Relaxed structures from a DFT study of an adlayer of dmbd on Al/Ru-terminated RuAl(110)

They can include metastable forms and reference structures, such as a clean host or a free molecule. Learned potentials proposed many of the starting structures, and made any amorphous part.

A slab (Al32C6H10Ru32), relaxed in rev-vdW-DF2 with the first 32 atoms held:
80
Lattice="10.3674 0 0 -3.4558 9.7744 0 0 0 25" pbc="T T F"
Ru 0.864 1.222 6
Al 3.456 1.222 6
Ru 6.048 1.222 6
Al 8.639 1.222 6
Al 0 3.665 6
Ru 2.592 3.665 6
Al 5.184 3.665 6
Ru 7.776 3.665 6
Ru -0.864 6.109 6
Al 1.728 6.109 6
Ru 4.32 6.109 6
Al 6.912 6.109 6
Al -1.728 8.553 6
Ru 0.864 8.553 6
Al 3.456 8.553 6
Ru 6.048 8.553 6
Al 0 0 8.116
Ru 2.592 0 8.116
Al 5.184 0 8.116
Ru 7.776 0 8.116
Ru -0.864 2.444 8.116
Al 1.728 2.444 8.116
Ru 4.32 2.444 8.116
Al 6.912 2.444 8.116
Al -1.728 4.887 8.116
Ru 0.864 4.887 8.116
Al 3.456 4.887 8.116
Ru 6.048 4.887 8.116
Ru -2.592 7.331 8.116
Al 0 7.331 8.116
Ru 2.592 7.331 8.116
Al 5.184 7.331 8.116
Ru 0.857 1.229 10.213
Al 3.456 1.222 10.21
Ru 6.055 1.215 10.213
Al 8.639 1.222 10.217
Al 0.004 3.684 10.229
Ru 2.582 3.664 10.206
Al 5.185 3.662 10.203
Ru 7.779 3.662 10.207
Ru -0.858 6.103 10.207
Ru 4.313 6.115 10.207
Al 6.911 6.109 10.21
Al 3.452 8.534 10.229
Al -1.729 8.556 10.203
Ru 0.874 8.553 10.206
Ru 6.045 8.556 10.207
Al 1.728 6.109 10.295
Ru 2.564 0.014 12.29
Al 10.343 0.01 12.35
Ru -0.852 2.448 12.291
Ru 4.348 2.429 12.29
Al 6.936 2.434 12.35
Al 1.748 2.475 12.341
Al 3.463 4.883 12.26
Ru 6.056 4.871 12.29
Al 8.636 4.892 12.32
Al -0.007 7.335 12.26
Al 5.187 7.326 12.32
Ru 7.767 7.347 12.29
Al 1.708 9.743 12.342
Ru 4.308 9.77 12.291
Ru 0.841 4.885 12.522
Ru 2.615 7.332 12.522
C 1.221 4.254 14.623
C 1.11 5.68 14.603
C 2.344 6.538 14.603
C 2.232 7.964 14.623
H 2.188 3.779 14.802
H 1.265 8.44 14.801
H 3.91 4.99 14.893
H -0.457 7.228 14.89
H 0.386 3.693 15.052
H 3.067 8.525 15.052
H -0.966 5.568 15.233
H 4.419 6.651 15.235
C 3.569 5.957 15.299
C -0.116 6.262 15.297
H 3.327 5.797 16.367
H 0.125 6.423 16.365

A slab (Al32C6H10Ru32), relaxed in rev-vdW-DF2 with the first 32 atoms held:
80
Lattice="10.3674 0 0 -3.4558 9.7744 0 0 0 25" pbc="T T F"
Ru 0.864 1.222 6
Al 3.456 1.222 6
Ru 6.048 1.222 6
Al 8.639 1.222 6
Al 0 3.665 6
Ru 2.592 3.665 6
Al 5.184 3.665 6
Ru 7.776 3.665 6
Ru -0.864 6.109 6
Al 1.728 6.109 6
Ru 4.32 6.109 6
Al 6.912 6.109 6
Al -1.728 8.553 6
Ru 0.864 8.553 6
Al 3.456 8.553 6
Ru 6.048 8.553 6
Al 0 0 8.116
Ru 2.592 0 8.116
Al 5.184 0 8.116
Ru 7.776 0 8.116
Ru -0.864 2.444 8.116
Al 1.728 2.444 8.116
Ru 4.32 2.444 8.116
Al 6.912 2.444 8.116
Al -1.728 4.887 8.116
Ru 0.864 4.887 8.116
Al 3.456 4.887 8.116
Ru 6.048 4.887 8.116
Ru -2.592 7.331 8.116
Al 0 7.331 8.116
Ru 2.592 7.331 8.116
Al 5.184 7.331 8.116
Ru 0.861 1.224 10.211
Al 3.455 1.235 10.248
Ru 6.026 1.23 10.195
Al 8.633 1.203 10.205
Al 0.015 3.678 10.205
Ru 2.601 3.667 10.198
Ru 7.784 3.659 10.205
Ru -0.88 6.127 10.195
Al 1.713 6.112 10.205
Ru 4.328 6.103 10.221
Al -1.74 8.549 10.248
Ru 6.049 8.543 10.198
Ru 0.857 8.558 10.211
Al 3.449 8.566 10.205
Al 5.201 3.68 10.253
Al 6.904 6.088 10.254
Ru 2.587 0.004 12.307
Al 5.162 0.062 12.344
Ru -0.796 2.396 12.276
Al 6.988 2.402 12.252
Al 1.785 2.459 12.349
Al -1.662 4.829 12.252
Ru 0.875 4.899 12.301
Al 3.419 4.953 12.269
Al -0.065 7.331 12.344
Al 5.111 7.344 12.269
Ru 2.533 7.373 12.29
Al 6.917 9.715 12.349
Ru 4.313 9.76 12.302
Ru 4.376 2.522 12.372
Ru 7.721 7.251 12.373
Ru 6.117 4.839 12.7
C 4.719 4.065 14.263
C 6.387 6.414 14.264
H 4.173 3.072 14.356
H 7.147 7.256 14.357
H 4.065 4.855 14.671
H 5.427 6.772 14.672
C 6.088 3.984 14.763
C 6.915 5.147 14.762
H 7.605 2.433 15.086
H -1.488 4.223 15.08
H 5.923 1.867 15.178
H -1.507 5.997 15.177
C 6.588 2.712 15.402
C 8.28 5.091 15.399
H 6.609 2.855 16.497
H 8.154 5.021 16.494

A slab (Al32C6H10Ru32), relaxed in rev-vdW-DF2 with the first 32 atoms held:
80
Lattice="10.3674 0 0 -3.4558 9.7744 0 0 0 25" pbc="T T F"
Ru 0.864 1.222 6
Al 3.456 1.222 6
Ru 6.048 1.222 6
Al 8.639 1.222 6
Al 0 3.665 6
Ru 2.592 3.665 6
Al 5.184 3.665 6
Ru 7.776 3.665 6
Ru -0.864 6.109 6
Al 1.728 6.109 6
Ru 4.32 6.109 6
Al 6.912 6.109 6
Al -1.728 8.553 6
Ru 0.864 8.553 6
Al 3.456 8.553 6
Ru 6.048 8.553 6
Al 0 0 8.116
Ru 2.592 0 8.116
Al 5.184 0 8.116
Ru 7.776 0 8.116
Ru -0.864 2.444 8.116
Al 1.728 2.444 8.116
Ru 4.32 2.444 8.116
Al 6.912 2.444 8.116
Al -1.728 4.887 8.116
Ru 0.864 4.887 8.116
Al 3.456 4.887 8.116
Ru 6.048 4.887 8.116
Ru -2.592 7.331 8.116
Al 0 7.331 8.116
Ru 2.592 7.331 8.116
Al 5.184 7.331 8.116
Ru 0.878 1.217 10.217
Al 3.457 1.222 10.204
Ru 6.045 1.226 10.213
Al 8.639 1.232 10.198
Al 0.002 3.663 10.21
Ru 2.598 3.664 10.216
Al 5.194 3.677 10.235
Ru 7.767 3.668 10.201
Ru -0.875 6.119 10.204
Al 1.731 6.11 10.2
Ru 4.324 6.1 10.201
Al 6.909 6.115 10.243
Al 3.442 8.55 10.211
Ru 0.85 8.561 10.212
Ru 6.046 8.555 10.202
Al -1.742 8.545 10.283
Ru 7.758 0.039 12.283
Al 1.725 2.426 12.35
Ru 4.308 2.408 12.288
Ru 9.504 2.417 12.29
Al 6.893 2.489 12.345
Al -1.658 4.856 12.27
Ru 0.92 4.877 12.288
Al -0.012 7.297 12.276
Ru 2.573 7.307 12.295
Al 5.127 7.373 12.269
Al 1.734 9.754 12.349
Al 6.901 9.755 12.266
Al 3.519 4.87 12.35
Ru 6.104 4.93 12.375
Ru -0.853 9.735 12.456
Ru 7.712 7.289 12.597
C 6.698 6.39 14.377
H 6.645 5.293 14.569
C -2.39 8.477 14.624
C -1.134 9.23 14.559
H 5.784 6.89 14.713
C -2.394 7.02 14.689
H -0.084 0.541 14.904
H -0.24 8.685 14.884
H 2.275 0.444 15.036
H 5.818 8.858 14.989
H -1.356 5.165 15.106
H -0.284 6.577 15.098
C 6.815 9.259 15.221
C -1.295 6.235 15.364
H 6.938 9.25 16.321
H -1.403 6.324 16.461

A slab (Al32C6H10Ru32), relaxed in rev-vdW-DF2 with the first 32 atoms held:
80
Lattice="10.3674 0 0 -3.4558 9.7744 0 0 0 25" pbc="T T F"
Ru 0.864 1.222 6
Al 3.456 1.222 6
Ru 6.048 1.222 6
Al 8.639 1.222 6
Al 0 3.665 6
Ru 2.592 3.665 6
Al 5.184 3.665 6
Ru 7.776 3.665 6
Ru -0.864 6.109 6
Al 1.728 6.109 6
Ru 4.32 6.109 6
Al 6.912 6.109 6
Al -1.728 8.553 6
Ru 0.864 8.553 6
Al 3.456 8.553 6
Ru 6.048 8.553 6
Al 0 0 8.116
Ru 2.592 0 8.116
Al 5.184 0 8.116
Ru 7.776 0 8.116
Ru -0.864 2.444 8.116
Al 1.728 2.444 8.116
Ru 4.32 2.444 8.116
Al 6.912 2.444 8.116
Al -1.728 4.887 8.116
Ru 0.864 4.887 8.116
Al 3.456 4.887 8.116
Ru 6.048 4.887 8.116
Ru -2.592 7.331 8.116
Al 0 7.331 8.116
Ru 2.592 7.331 8.116
Al 5.184 7.331 8.116
Ru 0.868 1.221 10.208
Al 3.436 1.207 10.23
Ru 6.039 1.226 10.219
Al 8.633 1.226 10.216
Al -0.002 3.663 10.207
Ru 2.598 3.662 10.203
Al 5.183 3.665 10.205
Ru 7.769 3.672 10.218
Ru -0.866 6.107 10.206
Al 1.734 6.107 10.2
Ru 4.326 6.104 10.203
Al 6.92 6.133 10.227
Ru 6.047 8.548 10.208
Ru 0.862 8.557 10.204
Al 3.455 8.555 10.208
Al -1.734 8.554 10.303
Al 0.007 7.326 12.246
Al 10.342 0.019 12.267
Al 1.747 2.436 12.308
Ru 4.341 2.434 12.287
Ru -0.869 2.477 12.302
Al -1.711 4.928 12.346
Ru 0.898 4.876 12.285
Al 3.491 4.864 12.338
Ru 6.065 4.874 12.285
Ru 2.608 7.304 12.288
Al 5.193 7.316 12.309
Al 1.697 9.744 12.349
Ru 4.29 9.767 12.303
Al 6.922 2.437 12.365
Ru 2.583 0.007 12.511
Ru 7.766 7.343 12.51
C -1.836 6.822 14.54
C -2.436 8.12 14.615
C -0.18 9.339 14.581
C -1.61 9.373 14.616
H -0.753 6.711 14.672
H 0.348 8.393 14.739
H 0.238 1.088 14.931
H 3.799 0.411 15.035
H 7.982 5.998 15.006
H 5.941 8.997 15.013
H 1.887 1.683 15.207
H 6.051 7.24 15.235
C 1.233 0.807 15.314
C 6.6 8.184 15.354
H 1.124 0.591 16.393
H 6.788 8.336 16.434

A slab (Al32C6H10Ru32), relaxed in rev-vdW-DF2 with the first 32 atoms held:
80
Lattice="10.3674 0 0 -3.4558 9.7744 0 0 0 25" pbc="T T F"
Ru 0.864 1.222 6
Al 3.456 1.222 6
Ru 6.048 1.222 6
Al 8.639 1.222 6
Al 0 3.665 6
Ru 2.592 3.665 6
Al 5.184 3.665 6
Ru 7.776 3.665 6
Ru -0.864 6.109 6
Al 1.728 6.109 6
Ru 4.32 6.109 6
Al 6.912 6.109 6
Al -1.728 8.553 6
Ru 0.864 8.553 6
Al 3.456 8.553 6
Ru 6.048 8.553 6
Al 0 0 8.116
Ru 2.592 0 8.116
Al 5.184 0 8.116
Ru 7.776 0 8.116
Ru -0.864 2.444 8.116
Al 1.728 2.444 8.116
Ru 4.32 2.444 8.116
Al 6.912 2.444 8.116
Al -1.728 4.887 8.116
Ru 0.864 4.887 8.116
Al 3.456 4.887 8.116
Ru 6.048 4.887 8.116
Ru -2.592 7.331 8.116
Al 0 7.331 8.116
Ru 2.592 7.331 8.116
Al 5.184 7.331 8.116
Ru 0.848 1.24 10.196
Al 3.441 1.224 10.205
Ru 6.056 1.216 10.221
Al -0.013 3.662 10.249
Ru 2.585 3.67 10.212
Al 5.177 3.679 10.205
Ru 7.777 3.656 10.199
Ru -0.867 6.111 10.211
Al 1.727 6.122 10.248
Ru 4.298 6.118 10.196
Al 6.905 6.091 10.205
Ru 6.056 8.547 10.206
Al -1.713 8.565 10.205
Ru 0.873 8.554 10.198
Al 8.631 1.2 10.253
Al 3.473 8.567 10.253
Ru 2.602 0.012 12.302
Al 5.146 0.065 12.268
Al 1.662 2.443 12.345
Ru 4.26 2.485 12.29
Al 6.837 2.457 12.268
Al 8.644 4.828 12.35
Ru 0.858 4.891 12.307
Al 3.434 4.949 12.345
Ru 6.04 4.874 12.302
Ru -2.524 7.283 12.276
Al 0.058 7.346 12.35
Al 5.261 7.289 12.253
Al -3.391 9.716 12.253
Ru 9.447 2.364 12.372
Ru 2.648 7.409 12.373
Ru 4.388 9.726 12.7
C 8.104 1.53 14.262
C 2.989 8.947 14.261
H 8.861 2.374 14.355
H 2.448 7.95 14.354
H 7.142 1.887 14.668
H 2.329 9.732 14.668
C 8.634 0.266 14.765
C 4.358 8.874 14.764
H 5.882 7.328 15.085
H -3.222 9.126 15.095
H 0.207 1.126 15.182
H 4.203 6.756 15.18
C 9.998 0.219 15.407
C 4.864 7.604 15.402
H 9.868 0.154 16.502
H 4.887 7.747 16.498

A slab (Al32C12H20Ru32), relaxed in rev-vdW-DF2 with the first 32 atoms held:
96
Lattice="10.3674 0 0 -3.4558 9.7744 0 0 0 25" pbc="T T F"
Ru 0.864 1.222 6
Al 3.456 1.222 6
Ru 6.048 1.222 6
Al 8.639 1.222 6
Al 0 3.665 6
Ru 2.592 3.665 6
Al 5.184 3.665 6
Ru 7.776 3.665 6
Ru -0.864 6.109 6
Al 1.728 6.109 6
Ru 4.32 6.109 6
Al 6.912 6.109 6
Al -1.728 8.553 6
Ru 0.864 8.553 6
Al 3.456 8.553 6
Ru 6.048 8.553 6
Al 0 0 8.116
Ru 2.592 0 8.116
Al 5.184 0 8.116
Ru 7.776 0 8.116
Ru -0.864 2.444 8.116
Al 1.728 2.444 8.116
Ru 4.32 2.444 8.116
Al 6.912 2.444 8.116
Al -1.728 4.887 8.116
Ru 0.864 4.887 8.116
Al 3.456 4.887 8.116
Ru 6.048 4.887 8.116
Ru -2.592 7.331 8.116
Al 0 7.331 8.116
Ru 2.592 7.331 8.116
Al 5.184 7.331 8.116
Ru 0.834 1.213 10.17
Al 3.446 1.206 10.218
Ru 7.801 3.643 10.207
Ru 2.602 3.665 10.181
Al 5.188 3.673 10.246
Ru -0.856 6.111 10.206
Al 1.716 6.108 10.231
Ru 4.306 6.134 10.175
Al 6.908 6.085 10.227
Ru 0.874 8.542 10.197
Al -1.722 8.553 10.193
Ru 6.043 8.556 10.226
Ru 6.03 1.232 10.271
Al 8.611 1.207 10.288
Al 0.016 3.686 10.253
Al 3.462 8.585 10.251
Al 1.794 2.376 12.163
Al 3.419 4.959 12.22
Al 5.091 0.042 12.273
Al 10.314 0.039 12.297
Al 6.934 2.445 12.313
Ru 6.043 4.868 12.321
Al 8.605 4.935 12.296
Al 0.069 7.276 12.315
Al 5.253 7.295 12.26
Ru -2.541 7.373 12.291
Ru 2.652 7.37 12.349
Ru -0.906 9.699 12.29
Ru -0.792 2.503 12.355
Ru 4.263 2.529 12.496
Ru 0.872 4.811 12.497
Ru 7.722 0.01 12.855
H 0.106 2.507 14.16
C 0.367 3.62 14.213
H 2.58 7.462 14.268
C 2.947 8.556 14.256
C 2.882 2.897 14.363
C 1.768 3.974 14.4
C 4.254 3.342 14.49
C 7.308 1.326 14.643
H 1.747 1.039 14.74
H 4.47 4.404 14.657
H 2.162 9.176 14.717
H 7.679 2.341 14.826
C 4.289 8.705 14.808
H 6.245 1.226 14.88
H -0.339 4.135 14.875
H 4.74 6.591 14.931
C 8.201 0.264 15.019
H 4.911 2.711 15.101
C 2.543 1.654 15.189
H 6.151 7.626 15.193
H 3.429 1.011 15.295
H 2.906 5.566 15.398
C 5.068 7.544 15.368
H 6.866 9.699 15.411
C 1.984 4.987 15.521
H 1.146 5.697 15.567
C 9.472 0.518 15.779
H 9.746 1.579 15.759
H 2.203 1.955 16.2
H 2.054 4.462 16.494
H 4.901 7.495 16.46
H 9.312 0.239 16.837

A slab (Al32C12H20Ru32), relaxed in rev-vdW-DF2 with the first 32 atoms held:
96
Lattice="10.3674 0 0 -3.4558 9.7744 0 0 0 25" pbc="T T F"
Ru 0.864 1.222 6
Al 3.456 1.222 6
Ru 6.048 1.222 6
Al 8.639 1.222 6
Al 0 3.665 6
Ru 2.592 3.665 6
Al 5.184 3.665 6
Ru 7.776 3.665 6
Ru -0.864 6.109 6
Al 1.728 6.109 6
Ru 4.32 6.109 6
Al 6.912 6.109 6
Al -1.728 8.553 6
Ru 0.864 8.553 6
Al 3.456 8.553 6
Ru 6.048 8.553 6
Al 0 0 8.116
Ru 2.592 0 8.116
Al 5.184 0 8.116
Ru 7.776 0 8.116
Ru -0.864 2.444 8.116
Al 1.728 2.444 8.116
Ru 4.32 2.444 8.116
Al 6.912 2.444 8.116
Al -1.728 4.887 8.116
Ru 0.864 4.887 8.116
Al 3.456 4.887 8.116
Ru 6.048 4.887 8.116
Ru -2.592 7.331 8.116
Al 0 7.331 8.116
Ru 2.592 7.331 8.116
Al 5.184 7.331 8.116
Ru 0.86 1.224 10.22
Al 3.491 1.217 10.23
Ru 6.07 1.222 10.193
Al 8.659 1.228 10.249
Al 0 3.645 10.249
Ru 2.598 3.643 10.187
Al 5.171 3.685 10.239
Ru 7.756 3.679 10.24
Ru -0.857 6.088 10.193
Al 1.706 6.082 10.236
Ru 4.303 6.121 10.198
Al 6.888 6.114 10.239
Al -1.712 8.521 10.23
Ru 0.879 8.542 10.205
Al 3.474 8.582 10.235
Ru 6.071 8.554 10.187
Al 1.841 2.342 12.223
Al 6.929 2.467 12.231
Al 3.34 4.948 12.224
Al 8.622 4.863 12.232
Al 5.088 7.419 12.224
Al -3.322 9.701 12.224
Ru 2.507 7.391 12.281
Ru -0.759 9.7 12.289
Al 5.266 0.08 12.356
Ru 7.854 0.083 12.386
Ru 4.376 2.52 12.376
Ru 0.811 4.786 12.387
Al -0.048 7.227 12.357
Ru 7.722 7.252 12.377
Ru 5.896 4.993 12.652
Ru 9.487 2.455 12.759
C 9.415 0.72 14.144
C 0.732 3.106 14.141
C 5.643 3.392 14.167
C 7.318 5.768 14.169
H 4.881 2.539 14.304
H 1.221 4.136 14.256
H 7.865 6.773 14.306
H 5.152 9.69 14.26
H 0.013 0.251 14.434
H 1.498 2.354 14.432
H 6.617 3.051 14.537
H 7.965 4.966 14.54
C 5.144 4.649 14.718
C 5.965 5.815 14.718
C 9.048 1.903 14.933
C -0.504 3.057 14.933
H 3.173 5.537 15.102
H 4.462 7.368 15.101
H 3.252 3.761 15.238
H 6.159 7.897 15.235
C 3.807 4.691 15.415
C 5.473 7.06 15.413
H 7.112 1.098 15.472
H -0.391 5.149 15.474
C 7.912 1.713 15.911
C -0.705 4.19 15.911
H 7.476 2.641 16.299
H 8.642 4.291 16.298
H 3.976 4.788 16.503
H 5.439 6.87 16.502
H 8.314 1.155 16.777
H -0.046 3.996 16.778

A slab (Al32C12H20Ru32), relaxed in rev-vdW-DF2 with the first 32 atoms held:
96
Lattice="10.3674 0 0 -3.4558 9.7744 0 0 0 25" pbc="T T F"
Ru 0.864 1.222 6
Al 3.456 1.222 6
Ru 6.048 1.222 6
Al 8.639 1.222 6
Al 0 3.665 6
Ru 2.592 3.665 6
Al 5.184 3.665 6
Ru 7.776 3.665 6
Ru -0.864 6.109 6
Al 1.728 6.109 6
Ru 4.32 6.109 6
Al 6.912 6.109 6
Al -1.728 8.553 6
Ru 0.864 8.553 6
Al 3.456 8.553 6
Ru 6.048 8.553 6
Al 0 0 8.116
Ru 2.592 0 8.116
Al 5.184 0 8.116
Ru 7.776 0 8.116
Ru -0.864 2.444 8.116
Al 1.728 2.444 8.116
Ru 4.32 2.444 8.116
Al 6.912 2.444 8.116
Al -1.728 4.887 8.116
Ru 0.864 4.887 8.116
Al 3.456 4.887 8.116
Ru 6.048 4.887 8.116
Ru -2.592 7.331 8.116
Al 0 7.331 8.116
Ru 2.592 7.331 8.116
Al 5.184 7.331 8.116
Ru 0.853 1.22 10.195
Ru 6.035 1.231 10.234
Al 8.626 1.203 10.244
Ru 7.792 3.645 10.209
Al -0.002 3.679 10.223
Ru 2.603 3.651 10.193
Al 5.176 3.68 10.227
Ru -0.894 6.125 10.202
Al 1.702 6.085 10.223
Ru 4.296 6.125 10.192
Al 6.888 6.075 10.201
Ru 0.898 8.548 10.208
Ru 6.055 8.549 10.235
Al -1.692 8.592 10.205
Al 3.491 8.592 10.235
Al 3.441 1.206 10.298
Al 1.694 2.441 12.239
Ru -2.506 7.287 12.241
Al -3.364 9.737 12.233
Al 5.202 0.009 12.269
Al 6.842 2.429 12.312
Al 8.63 4.845 12.343
Ru 0.835 4.9 12.311
Al 3.442 4.891 12.285
Ru 6.055 4.887 12.307
Al 0.06 7.348 12.311
Ru 2.643 7.329 12.255
Al 5.266 7.298 12.271
Ru 9.446 2.423 12.355
Ru 2.614 0.009 12.513
Ru 4.279 2.496 12.474
Ru 4.353 9.705 12.826
C 9.393 0.971 14.05
H -0.521 2.053 14.152
C 0.291 9.344 14.333
H 10.206 0.292 14.374
C 4.967 8.225 14.44
H 1.381 9.499 14.389
C 2.892 0.695 14.611
C 3.454 2.088 14.565
C 4.862 2.324 14.579
H 6.06 8.216 14.579
H 4.54 7.236 14.655
H 5.532 1.487 14.761
H 1.576 3.24 14.825
H 0.045 8.404 14.843
C 8.187 0.848 14.872
H 5.21 3.265 15.016
C 4.223 9.309 15.047
H 7.71 2.953 15.145
H 3.07 4.158 15.076
C 2.605 3.172 15.218
H -2.023 9.202 15.595
C 1.86 0.436 15.697
H 1.044 1.167 15.723
C 7.797 2.024 15.729
H 2.599 8.058 15.714
C 3.141 8.96 16.034
H 2.414 9.761 16.212
H 6.871 1.873 16.292
H 2.533 2.983 16.306
H 8.611 2.18 16.46
H 2.363 0.489 16.683
H 3.623 8.727 17.001

A slab (Al32C12H20Ru32), relaxed in rev-vdW-DF2 with the first 32 atoms held:
96
Lattice="10.3674 0 0 -3.4558 9.7744 0 0 0 25" pbc="T T F"
Ru 0.864 1.222 6
Al 3.456 1.222 6
Ru 6.048 1.222 6
Al 8.639 1.222 6
Al 0 3.665 6
Ru 2.592 3.665 6
Al 5.184 3.665 6
Ru 7.776 3.665 6
Ru -0.864 6.109 6
Al 1.728 6.109 6
Ru 4.32 6.109 6
Al 6.912 6.109 6
Al -1.728 8.553 6
Ru 0.864 8.553 6
Al 3.456 8.553 6
Ru 6.048 8.553 6
Al 0 0 8.116
Ru 2.592 0 8.116
Al 5.184 0 8.116
Ru 7.776 0 8.116
Ru -0.864 2.444 8.116
Al 1.728 2.444 8.116
Ru 4.32 2.444 8.116
Al 6.912 2.444 8.116
Al -1.728 4.887 8.116
Ru 0.864 4.887 8.116
Al 3.456 4.887 8.116
Ru 6.048 4.887 8.116
Ru -2.592 7.331 8.116
Al 0 7.331 8.116
Ru 2.592 7.331 8.116
Al 5.184 7.331 8.116
Ru 0.871 1.224 10.193
Al 3.475 1.241 10.221
Ru 6.057 1.221 10.217
Al 8.658 1.24 10.202
Ru 2.57 3.672 10.186
Al 5.181 3.672 10.25
Ru 7.755 3.673 10.225
Ru -0.862 6.098 10.211
Ru 4.315 6.112 10.202
Al 6.899 6.108 10.225
Al -1.734 8.547 10.215
Al 3.425 8.542 10.232
Ru 0.853 8.558 10.216
Ru 6.035 8.561 10.195
Al -0.019 3.653 10.292
Al 1.702 6.128 10.26
Ru 7.804 0.03 12.238
Al 1.766 2.419 12.25
Al 3.359 4.899 12.178
Al 5.218 0.012 12.337
Al 6.969 2.478 12.333
Al 8.632 4.864 12.276
Ru -2.568 7.311 12.278
Al 0.038 7.307 12.323
Al 5.174 7.336 12.264
Al -3.407 9.743 12.281
Ru -0.82 9.756 12.28
Ru 4.393 2.445 12.371
Ru 2.657 7.353 12.404
Ru 9.526 2.346 12.503
Ru 0.822 4.85 12.519
Ru 6.041 4.942 12.569
C 4.43 4.152 13.934
H 3.458 4.651 14.121
C 4.072 7.079 14.222
H 4.326 3.076 14.302
C 5.404 6.348 14.437
C 8.653 2.34 14.541
C -0.341 2.749 14.585
C -0.003 4.207 14.582
C 1.359 4.604 14.643
C 5.483 4.905 14.626
H 3.222 6.521 14.646
H 7.869 3.076 14.715
H 4.127 8.059 14.715
H 8.376 5.108 14.793
H 1.646 1.823 14.929
H 2.09 3.827 14.873
H 6.359 8.239 14.92
H 8.411 1.354 14.951
H 1.57 5.56 15.132
C -0.99 5.142 15.245
H -0.638 6.183 15.19
H 7.415 6.84 15.183
C 6.378 7.19 15.247
H 0.259 0.783 15.265
C 0.616 1.821 15.322
H 6.124 3.215 15.812
C 6.041 4.309 15.893
H 7.007 4.715 16.206
H -1.091 4.856 16.31
H 6.074 7.174 16.312
H 0.664 2.116 16.388
H 5.323 4.521 16.709

A slab (Al32C18H30Ru32), relaxed in rev-vdW-DF2 with the first 32 atoms held:
112
Lattice="10.3674 0 0 -3.4558 9.7744 0 0 0 25" pbc="T T F"
Ru 0.864 1.222 6
Al 3.456 1.222 6
Ru 6.048 1.222 6
Al 8.639 1.222 6
Al 0 3.665 6
Ru 2.592 3.665 6
Al 5.184 3.665 6
Ru 7.776 3.665 6
Ru -0.864 6.109 6
Al 1.728 6.109 6
Ru 4.32 6.109 6
Al 6.912 6.109 6
Al -1.728 8.553 6
Ru 0.864 8.553 6
Al 3.456 8.553 6
Ru 6.048 8.553 6
Al 0 0 8.116
Ru 2.592 0 8.116
Al 5.184 0 8.116
Ru 7.776 0 8.116
Ru -0.864 2.444 8.116
Al 1.728 2.444 8.116
Ru 4.32 2.444 8.116
Al 6.912 2.444 8.116
Al -1.728 4.887 8.116
Ru 0.864 4.887 8.116
Al 3.456 4.887 8.116
Ru 6.048 4.887 8.116
Ru -2.592 7.331 8.116
Al 0 7.331 8.116
Ru 2.592 7.331 8.116
Al 5.184 7.331 8.116
Ru 0.86 1.216 10.234
Al 3.446 1.244 10.242
Ru 6.037 1.243 10.162
Al 8.653 1.219 10.24
Al 0.004 3.645 10.24
Ru 2.582 3.689 10.188
Al 5.192 3.688 10.232
Ru 7.788 3.651 10.223
Ru -0.857 6.1 10.182
Ru 4.314 6.108 10.241
Al 6.915 6.104 10.235
Al 3.415 8.549 10.236
Ru 0.844 8.552 10.212
Ru 6.024 8.565 10.197
Al 1.72 6.13 10.254
Al -1.748 8.541 10.262
Al 5.161 0.102 12.174
Al 6.981 2.379 12.224
Al -1.704 4.847 12.201
Al 5.183 7.302 12.199
Al 1.835 2.412 12.252
Ru 4.365 2.582 12.34
Al 3.367 4.999 12.257
Al -0.025 7.258 12.262
Al -3.377 9.697 12.284
Ru 4.238 9.718 12.317
Ru 0.848 4.813 12.386
Ru 7.746 7.233 12.392
Ru -0.759 9.751 12.391
Ru -0.775 2.338 12.644
Ru 6.123 4.803 12.683
Ru 2.576 7.388 12.692
C 0.483 3.426 14.098
C 4.581 4.099 14.134
C 0.709 9.445 14.104
H 6.953 0.017 14.223
H 4.011 3.106 14.234
H -0.679 3.427 14.23
C 6.396 6.41 14.18
C 9.968 0.881 14.329
H 0.763 4.548 14.264
H 7.229 7.197 14.318
C 3.664 8.663 14.264
H 4.861 0.467 14.425
H 9.005 1.49 14.422
H 3.91 4.905 14.482
C 1.223 8.102 14.533
H 6.197 9.622 14.531
H 5.456 6.831 14.561
H -0.272 9.699 14.572
C 5.894 4.017 14.771
C 6.782 5.127 14.782
C 2.604 7.859 14.832
H 4.62 8.449 14.756
H -0.796 7.465 14.927
H -1.491 5.547 15.002
C 0.644 1.31 15.249
C 1.092 2.605 15.151
H 7.227 2.33 15.252
H 5.489 1.99 15.386
H 0.421 6.266 15.43
C 0.21 7.339 15.356
C 6.255 2.762 15.534
C 8.071 5.047 15.55
H 8.386 4.022 15.774
H 2.452 4.146 15.797
H 2.356 6.051 16.03
H 4.025 6.658 15.963
C 2.968 6.956 15.988
H -2.435 9.09 15.966
C 2.017 3.212 16.166
C 1.08 0.356 16.325
H 2.85 2.537 16.421
H 0.191 7.76 16.381
H 7.948 5.577 16.513
H 6.297 2.993 16.613
H 2.108 0.541 16.668
H 2.805 7.499 16.939
H 1.486 3.44 17.108
H 0.422 0.43 17.211
